DFT results

Within rev-vdW-DF2, IrF₆ on the (111) surface of iridium precovered with 5.8 CH₃ species per nm² (periodic surface cell of 1.03 square nanometres) is found to have a minimum adsorbate–surface F–Ir distance of 2.15 Å and a longest iridium-fluorine bond length in the adsorbate of 2.00 Å.